{"compound": "TiFeBe₂Ge", "space_group": "I4/mmm", "method": "r2SCAN meta-GGA", "bulk modulus B [GPa]": 141}
{"compound": "SrI2", "space_group": "Pnma", "method": "r2SCAN meta-GGA", "bulk modulus B [GPa]": 19}
{"compound": "La₃Se₄", "space_group": "I-43d", "system": "spin polarization neglected", "method": "r2SCAN meta-GGA", "bulk modulus B [GPa]": 68}
{"compound": "Sc₂MgGe₂", "space_group": "P4/mbm", "method": "r2SCAN meta-GGA", "bulk modulus B [GPa]": 86}
{"compound": "NaAu₂", "space_group": "P6₃/mmc", "method": "r2SCAN meta-GGA", "bulk modulus B [GPa]": 80}
{"compound": "CeNiP", "space_group": "P63/mmc", "method": "r2SCAN meta-GGA", "bulk modulus B [GPa]": 110}
{"compound": "RbGeIO6", "space_group": "P312", "method": "r2SCAN+rVV10", "bulk modulus B [GPa]": 66}
{"compound": "Al(OH)F₂", "space_group": "I4₁/amd", "method": "r2SCAN meta-GGA", "bulk modulus B [GPa]": 81}
{"compound": "Pd₃AgZn₂Te₂", "space_group": "Pmma", "method": "r2SCAN+rVV10", "bulk modulus B [GPa]": 112}
{"compound": "ScHfW₂B₆", "space_group": "Amm2", "method": "r2SCAN meta-GGA", "bulk modulus B [GPa]": 281}
{"compound": "Zr₂NiSiP", "space_group": "P6₃/mmc", "method": "r2SCAN meta-GGA", "bulk modulus B [GPa]": 154}
{"compound": "Li₄Pb", "space_group": "R-3m", "method": "r2SCAN meta-GGA", "bulk modulus B [GPa]": 23}
{"compound": "LuPdIn", "space_group": "P-62m", "system": "spin polarization neglected", "method": "r2SCAN meta-GGA", "bulk modulus B [GPa]": 101}
{"compound": "Sc₂CuGa₃", "space_group": "Pmm2", "method": "r2SCAN meta-GGA", "bulk modulus B [GPa]": 96}
{"compound": "Rb₂ThCl₆", "space_group": "Fm-3m", "method": "r2SCAN+rVV10", "bulk modulus B [GPa]": 16}
{"compound": "Na2Y3CuGe3", "space_group": "Amm2", "method": "r2SCAN meta-GGA", "bulk modulus B [GPa]": 54}
{"compound": "Ni₄GaAs", "space_group": "Pmn2₁", "method": "r2SCAN meta-GGA", "bulk modulus B [GPa]": 174}
{"compound": "RbMn₃CrO₈", "space_group": "Cm", "method": "r2SCAN+rVV10", "bulk modulus B [GPa]": 169}
{"compound": "CoNi2Be5", "space_group": "P4/mmm", "method": "r2SCAN meta-GGA", "bulk modulus B [GPa]": 180}
{"compound": "CaIrZn2", "space_group": "Cmcm", "method": "r2SCAN meta-GGA", "bulk modulus B [GPa]": 46}
{"compound": "fcc RhH", "method": "DFT (PBE)", "bulk modulus B [GPa]": 219}
{"compound": "KTaBr₆", "space_group": "F-43m", "method": "r2SCAN+rVV10", "bulk modulus B [GPa]": 13}
{"compound": "CsPaS₃", "space_group": "Pm-3m", "method": "r2SCAN+rVV10", "bulk modulus B [GPa]": 70}
{"compound": "K2Zn3(SeO3)4", "space_group": "C2/c", "method": "r2SCAN+rVV10", "bulk modulus B [GPa]": 37}
{"compound": "ZrIrGe", "space_group": "Pnma", "method": "DFT (PBE)", "bulk modulus B [GPa]": 187}
{"compound": "ordered Rb₀.₈₇₅Li₀.₁₂₅C₆Cl", "space_group": "Pm", "method": "r2SCAN+rVV10", "bulk modulus B [GPa]": 83}
{"compound": "Lu₂B₃", "space_group": "R-3m", "method": "r2SCAN meta-GGA", "bulk modulus B [GPa]": 137}
{"compound": "KTl₂NbTe₄", "space_group": "I-42m", "method": "r2SCAN+rVV10", "bulk modulus B [GPa]": 20}
{"compound": "FeBe₂", "space_group": "P-62m", "method": "DFT (PBE)", "bulk modulus B [GPa]": 177}
{"compound": "Sn₂Mo₃O₈", "space_group": "Cm", "method": "r2SCAN+rVV10", "bulk modulus B [GPa]": 49}
{"compound": "SmSF", "space_group": "P4/nmm", "method": "DFT (PBE)", "bulk modulus B [GPa]": 102}
{"compound": "Li₂BeSiO₄", "space_group": "Pmn2₁", "method": "r2SCAN meta-GGA", "bulk modulus B [GPa]": 119}